First-principles data

Q: What does DFT (r2SCAN) give for the neutral V_As defect in zinc blende aluminium arsenide (No. 216) (32-atom cell) (remark: doubtful)?
A: The net spin moment of the cell is 1 μB.

Q: What does PBE+D3(BJ) give for a neutral Se vacancy (site 2 of 4) in HfZrSn4S8Se4 (P1) (36-atom cell) (remark: doubtful: the moment doesn't fit the electron count, so bands are partly filled on this k-mesh)?
A: The net spin moment of the cell is 1.514 μB and the largest spin moment on one atom is 0.190 μB.

Task: estimate the DFT (PBE) result for Mg substituting for In (site 3 of 3) in In5P4Sb (I-4m2) (10% Mg) (remark: doubtful).
Answer: net spin moment of the cell 0.000 μB and largest spin moment on one atom 0.000 μB

Task: estimate the DFT (r2SCAN) result for the neutral V_Sr defect in distrontium titanate (Sr2TiO4) (No. 71) (under -0.75% of biaxial strain in the (100) plane, 35-atom cell).
Answer: net spin moment of the cell 2 μB and largest spin moment on one atom 0.656 μB

Task: estimate the DFT (PBE) result for the neutral V_Si defect in B20 iron monosilicide (32-atom cell) (remark: doubtful: the moment doesn't fit the electron count, so bands are partly filled on this k-mesh).
Answer: net spin moment of the cell 4.218 μB and largest spin moment on one atom 1.123 μB

Q: What does DFT (PBE) give for the Bi_Ti defect in strontium titanium oxide (SrTiO3) (No. 160) (1 in 7)?
A: The net spin moment of the cell is 1 μB and the largest spin moment on one atom is 0.116 μB.

Q: What does DFT (PBE) give for a neutral C vacancy (site 1 of 6) in SnSiC2 (P3m1) (36-atom cell) (remark: doubtful: the moment doesn't fit the electron count, so bands are partly filled on this k-mesh)?
A: The net spin moment of the cell is 1.689 μB and the largest spin moment on one atom is 0.478 μB.

Task: estimate the DFT (r2SCAN) result for the Ag_Mg defect (site 3 of 3) in ordered Mg0.75Zn0.25F2 (No. 47) (1 in 9).
Answer: net spin moment of the cell 1 μB and largest spin moment on one atom 0.638 μB

Task: estimate the DFT (PBE) result for a neutral Nb vacancy (site 1 of 2) in LaScNb2O8 (I-4) (24-atom cell).
Answer: net spin moment of the cell 5 μB

Task: estimate the DFT (PBE) result for the Sn_Fe defect (site 1 of 2) in BiFe2AlO6 (No. 146) (1 in 8) (remark: doubtful: the moment doesn't fit the electron count, so bands are partly filled on this k-mesh).
Answer: net spin moment of the cell 4.89 μB and largest spin moment on one atom 3.758 μB

Q: What does DFT (LDA) give for the neutral V_Ga defect in CuAu-I Ga0.5Al0.5As (32-atom cell) (remark: doubtful: the moment doesn't fit the electron count, so bands are partly filled on this k-mesh)?
A: The net spin moment of the cell is 1.694 μB and the largest spin moment on one atom is 0.259 μB.

Q: What does DFT (r2SCAN) give for the neutral V_N defect (site 2 of 3) in GaAl5N6 (No. 157) (36-atom cell)?
A: The net spin moment of the cell is 1 μB and the largest spin moment on one atom is 0.204 μB.

Task: estimate the PBE+D3(BJ) result for the C_N defect (site 2 of 8) in ordered Ga0.125Al0.875N (No. 6) (12.5% C) (remark: doubtful).
Answer: net spin moment of the cell 0.243 μB and largest spin moment on one atom 0.101 μB

Task: estimate the DFT (PBE) result for the Sb_Ge defect (site 1 of 6) in ordered Sn0.25Si0.25Ge0.5 (No. 156) (1 in 18) (remark: doubtful).
Answer: net spin moment of the cell 0.130 μB and largest spin moment on one atom 0.006 μB

Task: estimate the DFT (PBEsol) result for the Co_Cu defect (site 1 of 2) in kesterite Cu2ZnGeTe4 (under +0.8% of biaxial strain in the (001) plane, 25% Co) (remark: doubtful: the moment doesn't fit the electron count, so bands are partly filled on this k-mesh).
Answer: net spin moment of the cell 1.773 μB and largest spin moment on one atom 1.404 μB

Task: estimate the DFT (r2SCAN) result for Fe substituting for Ni in Sr2NiMoO6 (I4/m) (1 in 4) (remark: doubtful: the run may have ended in a false, metastable or unconverged electronic or spin state).
Answer: net spin moment of the cell 6 μB and largest spin moment on one atom 1.663 μB